DFT results

Zn₃SeTe₂ [P6₃mc, No. 186]; PET-MAD-S 1.6 (machine-learned potential); formation energy from the elements -0.66 eV per atom